DFT results

crystal, symmetry, case, functional, remark, result
Ag2BeSiSe4, No. 82, "P incorporated on the Si sublattice (PSi), in the growth that favours it most", r2SCAN with HSE06 band edges, -, defect formation energy at the valence band maximum (q = +1) -0.18 eV; defect formation energy at the valence band maximum (q = 0) 1.29 eV; defect formation energy at the valence band maximum (q = -1) 3.04 eV
ordered ZnGe0.5Si0.5P2, No. 82, "neutral vacancy on the P sublattice (VP), P-rich", r²SCAN, -, E_form 2.86 eV
CaCdSn2Se4, No. 10, "Sb incorporated on the Sn sublattice (SbSn), site 1g at 0.5 0 0.5", r2SCAN+rVV10 with HSE06 band edges, -, (+/0) CTL above the VBM 0.27 eV; (+/0) CTL below the CBM 0.00 eV
MgIn2Sn, No. 99, "(001) surface, In termination above In and Mg and, on the other side, Sn termination above Mg", r²SCAN, -, mean surface energy γ 0.31 J/m2; tensile surface stress averaged over both faces and all in-plane directions 0.9 N/m
ordered Mg0.5Zn0.5O, No. 166, "vacancy on the Zn sublattice (VZn), in the growth that favours it most", r2SCAN with HSE06 band edges, -, defect formation energy at the valence band maximum (q = +2) 3.57 eV; defect formation energy at the valence band maximum (q = -1) 4.55 eV; defect formation energy at the valence band maximum (q = -2) 5.60 eV
sodium zinc phosphate (NaZnPO4), No. 14, vacancy on the Na sublattice (VNa), r2SCAN with HSE06 band edges, further charges may be stable, (0/-) CTL above the VBM 1.79 eV; (0/-) CTL below the CBM 4.08 eV
ordered CdSe0.5S0.5, No. 115, S self-interstitial (S_i), r2SCAN+rVV10 with HSE06 band edges, -, photoluminescence linewidth at 300 K for recombination of a conduction-band electron with the defect in charge state +1 0.37 eV
copper monofluorophosphate (CuPO3F), No. 2, "(111) surface, OF termination above Cu", r²SCAN, -, E_surf 0.40 J/m2
NiVO3, No. 2, "(10-1) surface, O termination above 2 O", r2SCAN+U, -, "shift of the outer O atoms toward the vacuum, relative to the slab midplane -0.09 angstrom"
Sc2TiRh5B2, No. 127, "neutral vacancy on the Rh sublattice (VRh), site 2c at 0 0.5 0.5, Rh-rich", r²SCAN, -, E_form 2.54 eV
Ba2InGaO5, No. 74, K incorporated on the Ba sublattice (KBa), r2SCAN with HSE06 band edges, further charges may be stable, "zero-phonon line for electron capture in charge state 0 2.59 eV; relaxation energy for electron capture in charge state 0 0.82 eV; ⟨ħω⟩ (e⁻ capture, initial q = 0) 43 meV; lower bound on the Huang–Rhys factor S for electron capture in charge state 0 19.0; classical barrier height Eb for radiationless electron capture at defect charge 0 0.94 eV; photoluminescence peak energy for radiative recombination of a conduction-band electron with the defect in charge state 0 1.76 eV"
Sr3Al3Ge2SbO14, P321, "N on O's site, site 6g at 0.16 0.7 0.33", r2SCAN with HSE06 band edges, -, "zero-phonon line for electron capture in charge state 0 2.88 eV; relaxation energy for electron capture in charge state 0 1.36 eV; ⟨ħω⟩ (e⁻ capture, initial q = 0) 60 meV; lower bound on the Huang–Rhys factor S for electron capture in charge state 0 22.7; classical barrier height Eb for radiationless electron capture at defect charge 0 0.43 eV; photoluminescence peak energy for radiative recombination of a conduction-band electron with the defect in charge state 0 1.53 eV"
ordered AgBSe0.5S1.5, No. 5, "N incorporated on the S sublattice (NS), site 2b at 0 0.3 0.5", r2SCAN with HSE06 band edges, -, (0/-) CTL above the VBM 0.07 eV; (0/-) CTL below the CBM 2.67 eV
RbPt2S3, R-3m, Br on S's site, DD-RSH-CAM, -, (+/0) CTL above the VBM 1.41 eV; (+/0) CTL below the CBM 1.18 eV; (0/-) CTL above the VBM 2.13 eV; (0/-) CTL below the CBM 0.46 eV
BaTe2O6, No. 63, vacancy on the Ba sublattice (VBa), r2SCAN with HSE06 band edges, further charges may be stable, (2+/+) CTL above the VBM 0.68 eV; (2+/+) CTL below the CBM 2.66 eV; (+/0) CTL above the VBM 0.69 eV; (+/0) CTL below the CBM 2.64 eV; (0/-) CTL above the VBM 0.96 eV; (0/-) CTL below the CBM 2.37 eV
calcium ferrite-type strontium indate, -, "N incorporated on the O sublattice (NO), site 4c at 0.29 0.25 0.83, in the growth that favours it most", r2SCAN with HSE06 band edges, further charges may be stable, defect formation energy at the valence band maximum (q = +3) 0.02 eV; defect formation energy at the valence band maximum (q = 0) 2.68 eV; defect formation energy at the valence band maximum (q = -1) 4.60 eV
stannite silver zinc tin sulfide, -, "(101) surface, a half-occupied layer of Zn termination above S, from the bulk band edges", r²SCAN, -, ionization potential (IP) 5.72 eV
Zr3Te4, No. 12, "(40-1) surface, Te termination above Te, Zr and Zr", r2SCAN+rVV10, -, vacuum work function 4.65 eV
BiAs3S6, No. 11, "(001) surface, S termination above As, S and As, from the bulk band edges", r2SCAN+rVV10, -, ionization potential (IP) 5.47 eV
AgAsTeO6, P-31c, Si on As's site, r2SCAN with HSE06 band edges, further charges may be stable, "zero-phonon line for electron capture in charge state 0 1.45 eV; relaxation energy for electron capture in charge state 0 0.28 eV; ⟨ħω⟩ (e⁻ capture, initial q = 0) 60 meV; lower bound on the Huang–Rhys factor S for electron capture in charge state 0 4.7; classical barrier height Eb for radiationless electron capture at defect charge 0 1.21 eV; photoluminescence peak energy for radiative recombination of a conduction-band electron with the defect in charge state 0 1.17 eV"
barium magnesium fluoride (BaMgF4), No. 36, Li incorporated on the Mg sublattice (LiMg), r2SCAN with HSE06 band edges, -, unpaired-spin count for q = +1 0.00; unpaired-spin count for q = 0 1; unpaired-spin count for q = -1 0.00
Sr2RhF7, P21/c, "(10-2) surface, ending in F over 2 F, F and F, from the bulk band edges", HSE06, -, ionization potential (IP) 8.07 eV
ZrIn3, No. 139, Cu at infinite dilution, r²SCAN, it replaces In, enthalpy of dissolution per solute atom at saturation 0.91 eV; relaxation volume ΔV_rel -8.3 Å³ per solute atom
1T-hafnium disulphide, -, -, r2SCAN+rVV10 with HSE06 band edges, -, n-type doping limit below the CBM -1.11 eV
orthorhombic nickel germanide, -, "(001) surface, Ge termination above Ni", r²SCAN, -, E_surf 1.46 J/m2
Zr2N2Se, P63/mmc, interstitial Zr, r2SCAN with HSE06 band edges, further charges may be stable, (4+/3+) CTL above the VBM 0.44 eV; (4+/3+) CTL below the CBM 0.71 eV; (3+/2+) CTL above the VBM 0.78 eV; (3+/2+) CTL below the CBM 0.38 eV
beta-lead(II) fluoride, -, "(111) surface, F termination above Pb", r²SCAN, -, "shift of the outer F atoms toward the vacuum, relative to the slab midplane -0.26 angstrom"
sphalerite (zinc sulphide), -, Cl incorporated on the S sublattice adjacent to Cl incorporated on the S sublattice (ClS–ClS), HSE06, the host may rearrange around Cl_S–Cl_S(0), spin magnetic moment in the 0 charge state 0 μB
La4GeAsSe2, No. 10, "(001) surface, a half-occupied layer of AsSe termination above 2 La", r2SCAN+rVV10, -, "shift of the outer As atoms toward the vacuum, relative to the slab midplane -0.26 angstrom; shift of the outer Se atoms toward the vacuum, relative to the slab midplane -0.21 angstrom"
double perovskite Ca2CoWO6, -, "(001) surface, Ca2O2 termination above 2 O, from the bulk band edges", r2SCAN+U, -, conduction band minimum below the vacuum level 1.44 eV
cubic Sc2O3, Ia-3, N on O's site next to Zr on Sc's site, HSE06, -, E_bind for N_O^2+ + Zr_Sc^+ → (N_O-Zr_Sc)^3+ (isolated defects minus complex) -0.66 eV; E_bind for N_O^+ + Zr_Sc^+ → (N_O-Zr_Sc)^2+ (isolated defects minus complex) -0.21 eV; E_bind for N_O^0 + Zr_Sc^+ → (N_O-Zr_Sc)^+ (isolated defects minus complex) 0.09 eV; E_bind for N_O^- + Zr_Sc^+ → (N_O-Zr_Sc)^0 (isolated defects minus complex) 0.63 eV; E_bind for N_O^- + Zr_Sc^- → (N_O-Zr_Sc)^2- (isolated defects minus complex) 0.11 eV
Ba2TaMoO6, No. 225, "(110) surface, 2 O termination above Ba2TaMoO2, from the bulk band edges", HSE06, -, ionization potential (IP) 4.72 eV